Simulation summary

Calculations on monoclinic sodium calcium neptunium oxide Na2CaNpO4 in P2/m, no. 10 with r2SCAN+U yield a ΔHf of -2.8 eV atom⁻¹.